Simulation summary

Crystal  Space group  System  Functional  Result
Ga₃AlP₃Sb  Amm2  -  M08-HX  calculated band gap 3.14 eV
AgSnGaF₆  P3  +3% isotropic strain within the (0001) plane  PBEsol  atomic volume 14.5 Å^3/atom
ZrCu2Cd  Fm-3m  on the lattice of ZrCu2Ga  PET-OMAD-S (machine-learned potential)  lowest zone-center optical phonon frequency (negative if imaginary) 158.5 cm⁻¹
HgZn₃S₃Te  R3m  -1.6% strain applied along the [11̄00] axis  PBEsol  atomic volume 22.3 Å^3/atom